Task: estimate the r2SCAN+U result for beta-manganese tetraborate.
Answer: shear modulus 125 GPa, tensile modulus 315 GPa, Poisson ratio 0.26, ρ_calc 3.71 g/cm3, bulk modulus under hydrostatic loading 221 GPa and universal elastic anisotropy index 0.14

Q: What does r²SCAN give for AlNbPt2 (P4/mmm, no. 123)?
A: The 5d orbital population per Pt atom (occupied states) is 9.0, the occupied Pt 5d band centre relative to E_F is -4.56 eV, the 4d orbital population per Nb atom (occupied states) is 4.2, the occupied Nb 4d band centre relative to E_F is -2.64 eV, the 3p orbital population per Al atom (occupied states) is 2.3 and the occupied Al 3p band centre relative to E_F is -5.53 eV.

Task: estimate the r²SCAN result for ZnBiBa2O6 (Fm-3m, no. 225).
Answer: 3d orbital population per Zn atom (occupied states) 9.8, occupied Zn 3d band centre relative to E_F -4.93 eV, 2p orbital population per O atom (occupied states) 5.1 and occupied O 2p band centre relative to E_F -1.59 eV

Task: estimate the r²SCAN result for Ca2Ir4ZnSi3 (P-4m2).
Answer: g(E_F) 0.31 per eV per atom

Q: What does r²SCAN give for Y2Ag5Zn5 (Pmmm)?
A: The second-order elastic constant C11 is 174 GPa, the second-order elastic constant C12 is 59.9 GPa, the second-order elastic constant C13 is 65.9 GPa, the second-order elastic constant C22 is 149 GPa, the second-order elastic constant C23 is 67.2 GPa and the second-order elastic constant C33 is 144 GPa.

Task: estimate the r²SCAN result for zinc indate (Pnma, no. 62).
Answer: formation enthalpy -1.7 eV per atom

Task: estimate the r²SCAN result for MoWMg2N4 (P-6m2, no. 187).
Answer: Mo–N nearest-neighbor distance 2.12 Å, W–N nearest-neighbor distance 2.12 Å and Mg–N nearest-neighbor distance 2.15 Å

Q: What does r2SCAN+rVV10 give for tetraphosphorus trisulfide diiodide (P-1, no. 2)?
A: The formation enthalpy is -0.2 eV per atom.

Task: estimate the r²SCAN result for AuSn3 (I4/mmm).
Answer: formation enthalpy 0.0 eV per atom

Task: estimate the r²SCAN result for TcPaSiH2 (Cmcm, no. 63).
Answer: real relative permittivity (n² − k²) at 633 nm -0.30 and ε″(633 nm) 23

Task: estimate the r²SCAN result for Zr10Ga6N (P-31m).
Answer: mean imaginary dielectric constant ε₂ due to interband transitions at wavelengths of 800 to 2500 nm 32

Q: What does r²SCAN give for RbScSe2O7 (R-3m, no. 166)?
A: The E_hull is 0.0 meV atom⁻¹, the cohesive energy of the solid is 4.46 eV per atom and the ρ_calc is 3.62 g/cm3.